Computed values

| Crystal | Space group | Case | Functional | Remark | Result | measured |
|---|---|---|---|---|---|---|
| ScMnF5 | C2/c | - | PBEsol+DMFT | - | largest paramagnetic-state d-shell local moment at long times 4.910 Bohr magnetons; largest equal-time local magnetic moment of any d shell 4.919 Bohr magnetons | - |
| Cr2MoSe4Te2 | P3m1 | at 3 GPa | r2SCAN+rVV10 | not the ground state; doubtful | V/N 20.4 Å3/atom | - |
| K1 Na1 Nb2 Se6 | Cmm2, orthorhombic | - | MACE-MPA-0 (machine-learned potential) | - | V/N 27.1 Å3/atom | - |
| Ag3 Sc3 Te8 V1 | R-3m, rhombohedral | pressurized to 6 GPa | PBEsol+DMFT | - | largest paramagnetic-state d-shell local moment at long times 2.349 Bohr magnetons; largest equal-time local magnetic moment of any d shell 2.729 Bohr magnetons | - |
| Al3 Nb4 | I4/mmm, tetragonal | (001) biaxial strain, ε = -1.5% | PET-OMat-S (machine-learned potential) | - | E_strain 5.571 meV/atom; avg. in-plane stress (+ = tension) -3.409 GPa | - |
| Fe3 Pd4 | R3, rhombohedral | - | PBEsol | - | density of states within about 0.2 eV of the Fermi energy 0.893 states/eV per atom; spin polarization ratio near the Fermi energy -68.58 %; maximum site-projected spin moment 2.997 Bohr magnetons | - |
| Al2SiO5 | Pnnm | - | mBEEF | - | absorption edge at α = 10 μm⁻¹ 8.105 eV; reflectance R at λ = 589 nm 5.444 %; refractive index n (λ = 589 nm) 1.609; absorption index k at 589 nm 0.000; refractive index n (λ = 193 nm) 1.782; absorption index k at 193 nm 0.026 | refractive index = 1.64 (andalusite, approximate average index) |
| Al1 Cr1 Fe2 | F-43m, cubic | - | r2SCAN-L | - | formation enthalpy -0.02 eV/atom | - |
| Al1 Fe2 V1 | Fm-3m, cubic | (001) biaxial strain, ε = -0.5% | r²SCAN | - | E_strain 0.952 meV/atom; avg. in-plane stress (+ = tension) -2.629 GPa | - |
| Cu1 Ge1 Rh2 | Fm-3m, cubic | - | LDA | - | density of states within about 0.2 eV of the Fermi energy 0.391 states/eV per atom; ⟨vF⟩ 5.188 10⁵ m/s | - |
| Cu1 Pd2 Sn1 | Fm-3m, cubic | - | PBEsol | - | density of states within about 0.2 eV of the Fermi energy 0.389 states/eV per atom; ⟨vF⟩ 8.998 10⁵ m/s | - |
| Cu2 Ga2 O5 Se2 Sr3 | I4/mmm, tetragonal | uniaxial strain ∥ [100]: +0.5% | PBEsol | - | E_strain 0.100 meV/atom; uniaxial stress (tension positive) 0.479 GPa | - |
| C4H6O2 | Fdd2, orthorhombic | pressurized to 4 GPa | optPBE-vdW | - | electron effective mass 1.63 m0 | - |
| SrTaBr7 | P21/m | - | PBEsol | doubtful: the cells may differ in a second way, such as a distortion that only some of them made, so their differences needn't come from the stated change | directionally averaged hole effective mass (harmonic mean) 3.279 m0 | - |
| Ge1 Pd1 Se4 | P2/m, monoclinic | (100) biaxial strain, ε = +3% | rev-vdW-DF2 | - | V/N 22.8 Å3/atom | - |
| B1 Hf3 N2 | Immm, orthorhombic | - | PET-OMAD-S (machine-learned potential) | - | V/N 12.1 Å3/atom | - |
| Ba1 Bi1 Na1 Te3 | P21/m, monoclinic | - | PET-MAD-S 1.6 (machine-learned potential) | - | bulk modulus 23 GPa | - |
| zincblende SiSn | - | (111) biaxial strain, ε = -0.75% | PBEsol | - | electron effective mass 0.13 m0 | - |
| Ni4 Si3 Sr2 | I-4m2, tetragonal | - | r²SCAN | doubtful | density of states within about 0.2 eV of the Fermi energy 0.581 states/eV per atom | - |
| Li1 Rh1 S2 | R-3m, rhombohedral | - | GW (G0W0 from r2SCAN) | - | calculated minimum direct band gap 1.823 eV | - |
| Al3 As2 B3 Sb4 | P3m1, trigonal | - | HISS | - | density of states within about 0.4 eV of the Fermi energy 0.022 states/eV per atom | - |
| HgZn4S2Te3 | Cm | - | HSE06 | - | V/N 26.2 Å3/atom | - |
| Cu2CdSiS2Se2 | Fmm2 | - | LDA | - | directionally averaged hole effective mass (harmonic mean) 0.377 m0 | - |
| Co2 In1 Mn1 N1 | P4/mmm, tetragonal | - | mBEEF | - | net magnetic moment μ 1.03 μB/atom | - |
| Co1 Fe3 Ni7 Pt1 | Pmmm, orthorhombic | (001) biaxial strain, ε = -0.5% | HSE06 | - | density of states within about 0.4 eV of the Fermi energy 0.190 states/eV per atom; spin polarization ratio near the Fermi energy -0.73 %; maximum site-projected spin moment 3.526 Bohr magnetons; E_strain 0.404 meV/atom; avg. in-plane stress (+ = tension) -1.274 GPa | - |
| Al3Ni4 | I4/mmm | - | MACE-MPA-0 (machine-learned potential) | - | formation enthalpy -0.44 eV/atom | - |
| Ge2 N8 Si3 Zr1 | Pm, monoclinic | - | r²SCAN | - | density 4.259 g/cm3; nearest-neighbor distance averaged over all atoms 1.775 angstrom; lattice parameter a 7.891 angstrom; cell length b 3.039 angstrom; cell parameter along the c axis 7.914 angstrom; β angle of the conventional unit cell 117.2 ° | - |
| Fe1 Ni4 Pt4 | I4/mmm, tetragonal | uniaxial strain ∥ [100]: -2.4% | r²SCAN | - | density of states within about 0.2 eV of the Fermi energy 0.599 states/eV per atom; spin polarization ratio near the Fermi energy -49.15 %; maximum site-projected spin moment 3.270 Bohr magnetons | - |
| Br3 Cs3 Mo1 O3 | R3, rhombohedral | - | HSE06 | - | density 4.110 g/cm3; nearest-neighbor distance averaged over all atoms 2.545 angstrom; lattice parameter a 7.700 angstrom; cell parameter along the c axis 18.47 angstrom; average distance from the Br site to its first coordination shell 2.827 angstrom | - |
| Hg3 S1 Se2 Te1 Zn1 | Amm2, orthorhombic | - | HSE06 | - | V/N 28.4 Å3/atom | - |
| Sr2Ti2Sb2OF2 | I4/mmm | +2% biaxial strain in the (001) plane, other dimensions held | r²SCAN | - | calculated band gap Eg 0.00 eV | - |
| Ba2Zn7Cd | P-4m2 | -2% uniaxial strain along [110] | r²SCAN | - | V/N 22.7 Å3/atom | - |